Simulation summary

HSE06 predicts that an added F atom (bonded to 1 Si at 1.58 Å; 0.6 Å into the amorphous SiO2 from the interface) at a Si dangling bond (backed by three C) with added F (charge +1; spin moment 1 μB; at the interface) in a stack of SiO2/4H-SiC(11-20) (remark: one small model of the interface; includes a wider rearrangement of the stack) has an IAO partial charge on F in the ground state of -0.51 e. r2SCAN predicts that a freestanding 0.69 nm (100) film of zirconium(III) nitride (ZrN) [Fm-3m, no. 225] (3 atomic layers) (remark: this method missed its lab check on elements' work functions) has a Φ of 2.10 eV. rev-vdW-DF2//r2SCAN+rVV10 gives an inhibitor layer of 1-octanethiol (bound by OctSH → C8H17S* + ½ H2) on clean (111) facet of Cu (1.48 nm² cell) (remark: r2SCAN+rVV10 missed its lab check on layers' densities and losses) an areal density at saturation (limit: no sites left, or further molecules bound more than 1.4 eV less strongly than the first) of 6.1 molecules per nm². PBEsol predicts that the band of the O-H stretch of hydrogen-bonded OH bonded to Si (the highest in wavenumber of 3 such; one mode per cell) at the reacting site before the step O-H* + O-Hf(C5H5)(NMe2)2* → (O)2Hf(C5H5)(NMe2)* + HNMe2 (earlier: HfCp(NMe2)3 binds at O-H and loses NMe2 as HNMe2) on amorphous SiO2 slab bearing 4.1 OH per square nanometer of surface (1.5 nm² cell) (remark: one small patch, and a learned potential made the glass) has a bond length averaged over the stretching bonds of 0.995 Å. CCSD(T)//ωB97X-D3(BJ) predicts that the gas-phase dissociative electron attachment e⁻ + GeMe(OMe) → Ge(OMe) + CH3⁻ (remark: not checked against measurements) has a thermochemical threshold at 0 K of 2.75 eV. rev-vdW-DF2 gives the reaction Ta(NH2)Cl2* → TaCl2* + NH2* on N-terminated ε-TaN(10-11) a d_TS(Ta-N), breaking bond of 3.37 Å, a magnitude of the imaginary frequency at the transition state in the rigid-slab approximation of 135 cm^-1, a net Bader charge of the adsorbate at the transition state of -0.15 e and a ZPE correction to the forward barrier of -0.06 eV. rev-vdW-DF2//r2SCAN+rVV10 predicts that the reaction [C4H8O]H* + HfCl4 → [C4H8O]HfCl3* + HCl at a full inhibitor layer of butanal (bound by butanal + H* → C4H9O*; 3.0 per nm²) on hydroxylated m-ZrO2(-111) slab carrying 4.5 bridging OH per nm² (1.33 nm² cell) (remark: not checked against measurements; the separated products may be too high) has a ΔE_r for non-interacting reactants going to non-interacting products of -1.09 eV. LAK on r2SCAN geometries gives an O atom (bonded to 1 In, 1 Ga and 2 Zn; 2.85 Å from the defect) (the higher in coupling of 2 such) at an O vacancy (charge 0; the missing O was bonded to 1 Ga and 2 Zn; nearest metals Ga at 1.5 Å, Zn at 1.7 Å, Zn at 1.7 Å, Zn at 3.4 Å and Zn at 3.4 Å) in a-In–Ga–Zn–O with cation ratio In:Ga:Zn = 1:1:4 (remark: such values missed their lab check; a learned potential made the glass) an electric quadrupole coupling constant C_Q of the O-17 nucleus of 3.01 MHz. ωB97X-D3(BJ) gives the transition state of the gas-phase protolysis Pt(MeCp)(CH3)3 + CH3OH → Pt(CH3O)(MeCp)(CH3)2 + CH4 (singlet path) a bond-forming H···C distance of 1.35 Å and a Mayer's bond order for the nascent hydrogen-carbon bond of 0.53. HSE06 on r2SCAN geometries predicts that an O atom (bonded to 2 In and 2 Ga; 3.91 Å from the defect) at interstitial H (charge -1; as H on metal; nearest metals Ga at 1.5 Å, Ga at 2.5 Å, In at 2.5 Å, Ga at 3.0 Å and Ga at 3.2 Å) in amorphous indium-gallium oxide (1:5 In:Ga) (remark: such values missed their lab check; a learned potential made the glass; usually not the lowest form at this charge; includes a lasting rearrangement of the glass; the sign means little, as η is near 1) has an electric quadrupole coupling constant C_Q of the O-17 nucleus of 3.50 MHz. r2SCAN on HSE06 geometries gives iron substituting for titanium in anatase titanium(IV) oxide [I4_1/amd, no. 141] (charge -1, spin 5/2, about D2d symmetry, nucleus: Ti with 6 O at 1.90 to 2.00 Å, 3.03 Å from the atom with the most spin, mean of 4 alike) a site spin magnetisation (Voronoi-cell integration) of 0.007 electrons. optB88-vdW//rev-vdW-DF2 gives the reaction MoO2Cl2* + SiH3* → MoO2Cl* + SiH3Cl* on Si-terminated Mo3Si(110) (remark: this method puts whole depositions too far uphill) a surface reaction energy ΔE, each adsorbate in its own cell of -0.24 eV. transition-state theory on rev-vdW-DF2//r2SCAN+rVV10 gives the reaction Hf(NEtMe)4 → Hf(NEtMe)3* + NEtMe* (Hf(NEtMe)4 = tetrakis(ethylmethylamido)hafnium) at a full inhibitor layer of ethanol (bound by EtOH → C2H5O* + ½ H2; 5.7 per nm²), less one molecule per cell, on clean (0001) facet of Ru (1.57 nm² cell, gas at 10 Pa) (remark: not checked against measurements; from a constrained structure, not a true saddle; the inhibitors move aside, over an unknown barrier; with estimated vibrations) a log10(k/s⁻¹) from the adsorbed state at 250 °C of -0.7. r2SCAN gives the carbon–nitrogen complex (C_O–N_O) in bixbyite diindium trioxide [Ia-3, no. 206] (charge +3, C1 symmetry, local vibrational mode: the 4th highest of 7) (remark: its lab check passed, but had no case like this) a harmonic wavenumber shift Δν for ¹⁵N-for-¹⁴N substitution at the defect's nitrogen atom of -2.7 cm^-1 and a harmonic vibrational frequency shift on substituting ¹³C for the defect's ¹²C of -21.9 cm^-1. r2SCAN gives erbium substituting for silicon in 4H-carborundum (on the 2a site with 4 C neighbours at a mean 1.88 Å) (remark: the spin is unsure) a number of unpaired electrons outside 4f shells in charge state +1 of 2, a number of unpaired electrons outside 4f shells in charge state 0 of 1 and a number of unpaired electrons outside 4f shells in charge state -1 of 0.0. HISS gives the O-site F dopant in low-density a-InGaZnO4 (5.24 g/cc) (at an O site originally bonded to Ga at 1.86 Å, Ga at 1.90 Å, Zn at 2.03 Å, Zn at 2.27 Å) (remark: a learned potential made the glass; not checked against measurements; one site in one model; the ion has left its site, so it's more like an interstitial near a neutral vacancy) a (+/−) CTL below the CBM of -0.16 eV.